Simulation summary

Formula & Space group & System & Functional & Remark & Result \\
\hline
osbornite (TiN) & - & (001) surface, 4.2 Å thick film & PBE & - & density of states within about 0.2 eV of the Fermi level 0.555 states/eV per atom \\
RuCo6 & C2/m & - & PBEsol & - & density of states within about 0.2 eV of the Fermi level 1.461 states/eV per atom; spin polarisation near the Fermi level -25.89 %; largest spin moment on one atom 1.554 μB \\
monoclinic SnTaSe$_4$ & P2/m, monoclinic & 2D sheet, 2-layer slab & optB88-vdW & - & density of states within about 0.2 eV of the Fermi level 0.407 states/eV per atom \\
PtAgCu3 & R3m & - & PBE & - & density of states within about 0.2 eV of the Fermi level 0.348 states/eV per atom \\
Ag & - & (0001) film, about 7 Å thick, with In for the outermost Ag & LDA & doubtful & density of states within about 0.2 eV of the Fermi level 0.305 states/eV per atom \\
SrHfRu4Si4 & C2/m & (010) surface, 6.2 Å film & PBEsol & - & density of states within about 0.2 eV of the Fermi level 0.658 states/eV per atom \\
Ta2HfSi6 & C222 & (001) surface, 6.6 Å film & PBE & - & density of states within about 0.2 eV of the Fermi level 0.927 states/eV per atom \\
monoclinic W$_2$NbS$_4$Se$_2$ & Cm, monoclinic & 2D sheet, 2-layer slab & LDA & - & density of states within about 0.2 eV of the Fermi level 0.391 states/eV per atom \\